First-principles data

At the revPBE level, Pd2 Pt1 Si4 Ti1 (No. 6) (10 GPa) shows an electronic density of states near the Fermi level (within about 0.2 eV) of 0.438 states/eV per atom.
At the PBE+D3(BJ) level, As1 I4 Li1 (No. 12) shows a computed E_g (direct) of 1.482 eV.